Calculated properties

With BLYP, we obtain for a MnCoPdNi(110) slab (No. 25) (film 8.5 angstroms in thickness) a total magnetic moment per atom of 1.60 μ_B/atom. With optB88-vdW, we obtain for a neutral I interstitial in ZnZrI6 (R3) (32-atom cell) a net spin magnetic moment per cell of 1 Bohr magnetons and a maximum local spin moment of 0.366 Bohr magnetons.